Computed values

| Formula | Case | Functional | Remark | Ground-state Bader charge of I [e] | Q_Bader of I (final state, incl. core-hole charge) [e] | Extra electrons in the adsorbate's Bader volumes with the core hole relative to the ground state (overestimate of charge transfer) |
|---|---|---|---|---|---|---|
| adsorbate-free Rh(111) | I atom (in I3Ti; bonded to Ti, and to Rh of the surface) of reacted TiI4 (split into I3Ti (on Rh) and I (on Rh)), θ = 1.01 nm⁻² | r2SCAN on r2SCAN+rVV10 geometries | other products may be lower | -0.41 | 0.00 | 0.77 |
| ZrO2(-111) (monoclinic, clean surface) | I atom (in I3Ti; bonded to Ti) of reacted TiI4 (split into I3Ti (on O and Zr) and I (on Zr)), θ = 0.75 nm⁻² | r2SCAN on r2SCAN+rVV10 geometries | other products may be lower | -0.51 | 0.12 | 0.31 |